MACE-MPA-0+D3(BJ) (machine-learned potential) gives Sr3SnHfTiO9 (Amm2) a highest Gamma-point phonon wavenumber of the calculated cell of 819.4 cm-1.